DFT results

BaMg2P2 (I4/mmm, tetragonal) by B1WC → calculated band gap 1.4 eV
InAlN2 (R3m, rhombohedral), +3% equibiaxial strain in (10-10), other strain components zero by SevenNet-0 (machine-learned potential) → strain energy 26.83 meV atom⁻¹, mean biaxial stress (tension positive) 10.03 GPa
NaBeSb (P4/nmm, tetragonal) by r²SCAN → CBM effective mass 0.32 m_0
Cu2In (R3m, rhombohedral), lattice parameters set to Ag2In values by GGA-PBEsol → density of states N(E) averaged over approximately EF ± 0.2 eV 0.371 states/eV per atom, direction-averaged Drude plasma frequency 7.682 eV, ħω_p,ab 7.757 eV, unscreened plasma frequency along c 7.530 eV, directionally averaged resistivity–mean free path product 9.292 10⁻¹⁶ Ω m², (ρλ)_ab 9.037 10⁻¹⁶ Ω m²